crystal; system; method; remark; energy referenced to the polar Pca21 structure [meV per formula unit]
ZrO2:La,Ti (P21/c monoclinic), La on 6.25% and Ti on 3.12% of cation sites, compensating vacancies on 1.56% of O sites; unstressed, disorder represented by a single Zr29La2TiO63 quasirandom cell; PBEsol; not checked against measurements; -32.4
monoclinic (P21/c) HfO2 with W on 12.5% of the cation sites and compensating vacancies on 6.25% of the cation sites; stress-free, one quasi-random Hf26W4O64 cell; PBEsol; not checked against measurements; -66.4
monoclinic ZrO2, space group P21/c, doped with ytterbium (12.5% of cation sites) and containing 3.12% compensating oxygen vacancies; unstressed, disorder represented by a single Zr28Yb4O62 quasirandom cell; HSE06 on r²SCAN+rVV10 geometries; not checked against measurements; -42.8
P21/c HfO2 co-doped with 12.5% V on the cation sublattice and 6.25% N on the anion sublattice; unstressed, disorder represented by a single Hf28V4O60N4 quasirandom cell; HSE06 on r²SCAN+rVV10 geometries; not checked against measurements; -42.8
Pbca ZrO2 with 3.12% Si cation-site substitution and 3.12% uncompensated O-site vacancies; unstressed, disorder represented by a single Zr31SiO62 quasirandom cell; HSE06 on r²SCAN+rVV10 geometries; not checked against measurements; -11.9
t-Hf0.5Zr0.5O2:Ga (P42/nmc) with 18.8% Ga on the cation sublattice and 4.69% charge-compensating V_O on the O sublattice; unstressed, disorder represented by a single Hf13Zr13Ga6O61 quasirandom cell; r2SCAN; "the same calculation in r2SCAN+rVV10 missed its lab check; the tetragonal cell is distorted, and is tetragonal only on average"; -56.4
tetragonal (P42/nmc) ZrO2 with Sc on 12.5% of the cation sites and Nb on 12.5% of the cation sites; stress-free, one quasi-random Zr24Sc4Nb4O64 cell; LDA; the same calculation in r2SCAN+rVV10 missed its lab check; 11.5
antipolar orthorhombic Hf0.5Zr0.5O2 (Pbca) with 12.5% of the cations replaced by V and 6.25% of the anions by N; unstressed, disorder represented by a single Hf14Zr14V4O60N4 quasirandom cell; PBEsol; not checked against measurements; 17.2
ZrO2:Al,Ce (P21/c monoclinic), Al on 6.25% and Ce on 3.12% of cation sites, compensating vacancies on 1.56% of O sites; unstressed, disorder represented by a single Zr29Al2CeO63 quasirandom cell; r2SCAN; not checked against measurements; -38.6
In-doped antipolar orthorhombic Pbca HfO2 with 12.5% In on the cation sites and 3.12% charge-compensating O vacancies on the O sites; unstressed, disorder represented by a single Hf28In4O62 quasirandom cell; LDA; not checked against measurements; -10.1
P42/nmc-phase HfO2 with 6.25% Sn cation substitution and uncompensated vacancies on 3.12% of the O sites; unstressed, disorder represented by a single Hf30Sn2O62 quasirandom cell; HSE06 on r²SCAN+rVV10 geometries; the same calculation in r2SCAN+rVV10 missed its lab check; 41.6
Hf0.5Zr0.5O2:Al,F (Pbcn, Al cation fraction 3.12%, F anion fraction 1.56%); unstressed, disorder represented by a single Zr16Hf15AlO63F quasirandom cell; HSE06 on r²SCAN+rVV10 geometries; not checked against measurements; 13.0
Al,Ce-codoped t-HfO2 (P42/nmc) with 6.25% Al and 3.12% Ce on the cation sublattice and 1.56% of O sites vacant for charge compensation; unstressed, disorder represented by a single Hf29Al2CeO63 quasirandom cell; PBEsol; "the same calculation in r2SCAN+rVV10 missed its lab check; the tetragonal cell is distorted, and is tetragonal only on average"; -0.6
t-ZrO2:Dy (P42/nmc) with 6.25% Dy on the cation sublattice and 1.56% charge-compensating V_O on the O sublattice; unstressed, disorder represented by a single Zr30Dy2O63 quasirandom cell; PBEsol; the same calculation in r2SCAN+rVV10 missed its lab check; -2.6
non-polar orthorhombic (Pbcn) Hf0.5Zr0.5O2 with Ga on 3.12% of the cation sites and Ta on 3.12% of the cation sites; stress-free, one quasi-random Hf15Zr15GaTaO64 cell; r²SCAN+rVV10; not checked against measurements; 65.7
antipolar orthorhombic Hf0.5Zr0.5O2 (Pbca) with 6.25% of the cations replaced by Gd and 3.12% of the anions by F; unstressed, disorder represented by a single Hf15Zr15Gd2O62F2 quasirandom cell; LDA; not checked against measurements; -13.1
Al,Ti-codoped t-HfO2 (P42/nmc) with 12.5% Al and 6.25% Ti on the cation sublattice and 3.12% of O sites vacant for charge compensation; unstressed, disorder represented by a single Hf26Al4Ti2O62 quasirandom cell; PBEsol; "the same calculation in r2SCAN+rVV10 missed its lab check; the polar phase is strongly distorted; the tetragonal cell is distorted, and is tetragonal only on average"; -42.3
ZrO2 in the tetragonal P42/nmc phase with 6.25% aluminum and 6.25% tantalum substitution on the cation sublattice; unstressed, disorder represented by a single Zr28Al2Ta2O64 quasirandom cell; PBEsol; the same calculation in r2SCAN+rVV10 missed its lab check; 5.2
t-Hf0.5Zr0.5O2:Sb (P42/nmc) with 12.5% Sb on the cation sublattice and 3.12% charge-compensating V_O on the O sublattice; unstressed, disorder represented by a single Hf14Zr14Sb4O62 quasirandom cell; HSE06 on r²SCAN+rVV10 geometries; "the same calculation in r2SCAN+rVV10 missed its lab check; the tetragonal cell is distorted, and is tetragonal only on average"; -13.3
monoclinic (P21/c) HfO2 with Al on 12.5% of the cation sites and Ta on 12.5% of the cation sites; stress-free, one quasi-random Hf24Al4Ta4O64 cell; HSE06 on r²SCAN+rVV10 geometries; not checked against measurements; -71.1
antipolar orthorhombic (Pbca) ZrO2 with Ce on 12.5% of the cation sites, with the dopants filling adjacent cation planes in turn, normal to the polar phase's a axis; stress-free, Zr28Ce4O64 cell; LDA; not checked against measurements; -8.0
Ga,Sc-codoped t-Hf0.5Zr0.5O2 (P42/nmc) with 3.12% Ga and 3.12% Sc on the cation sublattice and 1.56% of O sites vacant for charge compensation; unstressed, disorder represented by a single Hf15Zr15GaScO63 quasirandom cell; LDA; the same calculation in r2SCAN+rVV10 missed its lab check; 9.0
antipolar orthorhombic (Pbca) HfO2 with Y on 6.25% of the cation sites and compensating vacancies on 1.56% of the O sites; stress-free, one quasi-random Hf30Y2O63 cell; HSE06 on r²SCAN+rVV10 geometries; not checked against measurements; -8.8
monoclinic (P21/c) ZrO2 with Sn on 3.12% of the cation sites and uncompensated vacancies on 1.56% of the O sites; stress-free, one quasi-random Zr31SnO63 cell; LDA; not checked against measurements; -28.0
HfO2:Sc,F (Pbcn, Sc cation fraction 3.12%, F anion fraction 1.56%); unstressed, disorder represented by a single Hf31ScO63F quasirandom cell; r²SCAN+rVV10; not checked against measurements; 70.1
La,Ti-codoped t-ZrO2 (P42/nmc) with 12.5% La and 6.25% Ti on the cation sublattice and 3.12% of O sites vacant for charge compensation; unstressed, disorder represented by a single Zr26La4Ti2O62 quasirandom cell; r²SCAN+rVV10; "this method missed its lab check; the polar phase is strongly distorted; the tetragonal cell is distorted, and is tetragonal only on average"; -32.7
Al,Ga-codoped t-Hf0.5Zr0.5O2 (P42/nmc) with 6.25% Al and 6.25% Ga on the cation sublattice and 3.12% of O sites vacant for charge compensation; unstressed, disorder represented by a single Hf14Zr14Al2Ga2O62 quasirandom cell; LDA; "the same calculation in r2SCAN+rVV10 missed its lab check; the polar phase is strongly distorted; the tetragonal cell is distorted, and is tetragonal only on average"; -36.5
t-HfO2:Pb (P42/nmc) with 9.38% Pb on the cation sublattice and 4.69% charge-compensating V_O on the O sublattice; unstressed, disorder represented by a single Hf29Pb3O61 quasirandom cell; r2SCAN; "the same calculation in r2SCAN+rVV10 missed its lab check; the tetragonal cell is distorted, and is tetragonal only on average"; -8.1
HfO2:La,Sc (P21/c monoclinic), La on 6.25% and Sc on 6.25% of cation sites, compensating vacancies on 3.12% of O sites; unstressed, disorder represented by a single Hf28La2Sc2O62 quasirandom cell; PBEsol; not checked against measurements; -39.3
HfO2 in the orthorhombic Pbcn structure with 12.5% Al on the cation sublattice and 3.12% charge-compensating vacancies on the O sublattice; unstressed, disorder represented by a single Hf28Al4O62 quasirandom cell; r²SCAN+rVV10; "not checked against measurements; a more distorted form of the stress-free polar phase is lower"; 17.0
monoclinic (P21/c) HfO2 with Al on 6.25% of the cation sites and Nb on 6.25% of the cation sites; stress-free, one quasi-random Hf28Al2Nb2O64 cell; HSE06 on r²SCAN+rVV10 geometries; not checked against measurements; -69.4
antipolar orthorhombic ZrO2 (Pbca) with 3.12% of the cations replaced by Al and 1.56% of the anions by F; unstressed, disorder represented by a single Zr31AlO63F quasirandom cell; r2SCAN; not checked against measurements; 3.1